At the DFT-PBEsol level, PdTa5(101) surface (P4/mmm) (12.4 Å film) shows an average DOS within approximately ±0.2 eV of the Fermi level of 0.879 states/eV per atom.
According to DFT (LDA), the (010) surface of Ag3Al5 (Cm) (7.3 Å film) has an average DOS within approximately ±0.2 eV of the Fermi level of 0.393 states/eV per atom.
According to r2SCAN+SOC, Ga3Ti2(100) surface (P4/m) (21.7 Å film) has an average DOS within approximately ±0.2 eV of the Fermi level of 0.527 states/eV per atom.
At the hybrid DFT (HSE06) level, CuIr(100) surface (P4/nmm) (10.8 Å film) shows an average DOS within approximately ±0.2 eV of the Fermi level of 0.425 states/eV per atom.
According to DFT (r2SCAN), a (110) film of MnFe3PtPd (about 8 Å thick (on the ordered crystal's own axes)) has an average DOS within approximately ±0.2 eV of the Fermi level of 0.594 states/eV per atom, a spin polarization near E_F of -49.73 % and a largest local spin magnetic moment μ_spin of 4.085 μB.
According to hybrid DFT (HSE06), cobalt (P6/mmm) (remark: doubtful: the cells may be in different spin or electronic states, so their differences needn't come from the stated change) has an average DOS within approximately ±0.2 eV of the Fermi level of 0.661 states/eV per atom, a spin polarization near E_F of -70.59 % and a largest local spin magnetic moment μ_spin of 2.154 μB. Experiment gives Co (phase not stated) an ordered moment of 1.71 μB (for Co, spin moment, 3d plus 4s, neutron diffraction).
According to hybrid DFT (HSE06), TiHf2N3(100) surface (P2_1/m) (5.4 Å film) has an average DOS within approximately ±0.2 eV of the Fermi level of 0.190 states/eV per atom.
At the DFT-PBEsol level, the (11-20) surface of LaY4Al2 (R-3m) (8.0 Å film) shows an average DOS within approximately ±0.2 eV of the Fermi level of 1.296 states/eV per atom.
At the LDA (VWN) level, TiSc2As3(110) surface (I4/mmm) (10.6 Å film) shows an average DOS within approximately ±0.2 eV of the Fermi level of 0.405 states/eV per atom.
At the BEEF-vdW level, ZnRh2Mg2(100) surface (P4/mbm) (12.9 Å film) (remark: doubtful) shows an average DOS within approximately ±0.2 eV of the Fermi level of 0.349 states/eV per atom.
At the vdW-DF2 level, monoclinic Pt3Si(010) surface (11.7 Å film) shows an average DOS within approximately ±0.2 eV of the Fermi level of 0.501 states/eV per atom.
According to MGGAC, NbTi (P4/nmm) has an average DOS within approximately ±0.2 eV of the Fermi level of 1.518 states/eV per atom and a Fermi velocity averaged over the Fermi surface of 3.510 10⁵ m/s.